Calculated properties

Crystal  Space group  Case  Theory  Remark  Result
adsorbate-free Au(111) surface  -  ordered monolayer of the thiol C4H10S (R-SH → RS* + ½ H2, R = butyl), 3.92 molecules per square nanometre, with 2 in the computational cell  r2SCAN+rVV10 on rev-vdW-DF2 geometries  not checked against measurements; without the herringbone reconstruction  WF of the uncoated surface 5.30 eV
free pair of neutral technetium and silver atoms  -  CM-frame energies, classical scattering off the repulsive wall of the lowest electronic state found  scalar-relativistic ωB97M-V  not checked against measurements  momentum-transfer cross section at 100 eV 4.85 Å²; momentum-transfer cross section at 300 eV 3.12 Å²; momentum-transfer cross section at 1000 eV 1.82 Å²; momentum-transfer cross section at 3000 eV 0.994 Å²
OH⁻ + Te(OH) fragmentation channel in DEA to gaseous Te(OH)2  -  -  CCSD(T)//ωB97X-D3(BJ)  not checked against measurements  thermochemical reaction threshold ΔE(0 K) 1.12 eV
the gas-phase ion-pair formation e⁻ + AlMe2(vinyl) → AlMe(vinyl)⁺ + CH3⁻ + e⁻  -  -  PBE0-D3(BJ)//ωB97X-D3(BJ)  not checked against measurements  thermochemical reaction threshold ΔE(0 K) 9.73 eV
rutile TiO2 with 2 Sc_Ti and 1 V_O per 8-f.u. cell  -  coherent (110) epitaxy on SnO2, most stable of the configurations tested, Cm  r2SCAN+rVV10  not checked against measurements; for one orientation of the dopants  ⟨Ti–X⟩ bond length 1.935 Å; smallest nearest-neighbor distance around Ti 1.790 Å; ECN of Ti 5; maximum titanium offset with respect to its site in the ideal structure 0.42 Å; ⟨Sc–X⟩ bond length 2.128 Å; smallest nearest-neighbor distance around Sc 2.058 Å
OH-covered wurtzite ZnO(0001) with 5.6 bridging OH groups per nm²  -  reaction OH* + CF3COOH → O2CCF3* + H2O (surface group's replacement), 1.08 nm² supercell  ωB97M-V//r2SCAN+rVV10  not checked against measurements; no saddle was found; the polar slab has an unscreened field; the product isn't quite the equation's  overall barrier height, largest energy difference between any state and a later, higher one, counting desorption 0.94 eV
Al(acac)(CH3) adsorbed on Al-terminated θ-CuAl2(001) precovered with 10.9 O per nm²  -  1.46 nm² cell, acac: acetylacetonate  RPBE//rev-vdW-DF2  the same calculation in rev-vdW-DF2 missed its lab check on clean surfaces; the surface itself rearranges; the layer rearranges into a lower form than its reference; the layer has a lower arrangement that the search missed; may include a further rebuilding of the surface  E_f (vs. Al(s), CH4(g), H2O(g), H2(g)) 4.50 eV
aqueous-phase Si–Br bond cleavage by H2O in a SiH(SiH3)2–Br cluster representing silicon after halogen etching  -  +3 explicit H2O, pure H2O, associative  ωB97M-V/SMD//B3LYP-D4  this method missed its lab check  electronic energy of the entrance-channel complex relative to the separated-reactant asymptote -25.4 kJ mol⁻¹; ΔE_el(separated reactants → intermediate adduct) -43.5 kJ mol⁻¹; E_elec(TS2, Si–Br breaking and H transfer) − E_elec(separated reactants) -35.6 kJ mol⁻¹; electronic energy of the post-reaction complex with respect to the separated reactants -53.4 kJ mol⁻¹
amorphous gallium zinc oxide with an atomic Ga:Zn ratio of 5:1  -  Zn atom (bonded to 4 O at 1.92 to 2.05 Å), undefected host, quenched structure no. 2  HSE06 on r2SCAN geometries  such values missed their lab check; a learned potential made the glass  ⁶⁷Zn NMR quadrupolar coupling parameter C_Q 44.2 MHz
disilicon dinitride oxide  Cmc2_1, orthorhombic  H_i-Al_Si, charge -1, spin 1/2, about C1 symmetry, nucleus: N with 2 Si at 1.68 Å and 1 Al at 1.84 Å, 2.46 Å from the atom with the most spin  r2SCAN on HSE06 geometries  this charge is never the stable one; the sign means little, as η is near 1  ¹⁴N quadrupole coupling constant e²qQ/h -1.32 MHz
IGZO  P2/m, monoclinic  V_O-Si_Ga, Ga and Zn ordered in rows, charge +1, C1 but nearly Cs symmetry, local vibrational mode: the 2nd highest of 4, mainly a stretch of O-Si  DFT (r2SCAN)  its lab check passed, but had no case like this  harmonic wavenumber 877 1/cm; harmonic frequency with the defect's ²⁸Si replaced by ³⁰Si 867 1/cm; harmonic LVM frequency with one ¹⁶O located 1.64 Å from the defect Si replaced by ¹⁸O 850 1/cm
amorphous SiO2 of ordinary density, built by bond switching  -  one triplet O2 molecule, at one cell's bottleneck, in a ring of 7 Si and 7 O atoms, centred 2.36 Å from the nearest atom of the undisturbed glass, closest contact O to O 2.48 Å  r2SCAN+rVV10  the glass is a bond-switching model; the search can miss sites where the gas takes an electron or reacts  hop length 6.7 Å; maximum net displacement of a glass atom in the jump over the barrier 0.1 Å; hopping barrier for that one jump from its shallower minimum, using coarser settings 0.92 eV; hopping barrier for that one jump from its deeper minimum, using coarser settings 0.97 eV